a-In-Ga-O (cation ratio In:Ga = 2:1), In atom (bonded to 6 O; 3.18 Å from the defect) at interstitial H (charge +1; as a hydroxyl; nearest metals In at 2.3 Å, Ga at 2.4 Å, Ga at 2.7 Å, In at 3.0 Å and In at 3.2 Å) by LAK on r2SCAN geometries (remark: such values missed their lab check, which had only other elements; a learned potential made the glass) → ¹¹⁵In quadrupole coupling C_Q (eQV_zz/h) 210 MHz